First-principles data

compound & space group & functional & remark & energy relative to the composition-weighted average of SnHg$_{3}$S$_{4}$ and SnZn$_{3}$S$_{4}$ in their P$\bar{4}$3m forms [meV/atom] \\
\hline
SnZnHg2S4 & P-42m & PET-OMat-S (machine-learned potential) & doubtful: the cell and its end members may not have kept one structure & -2.363 \\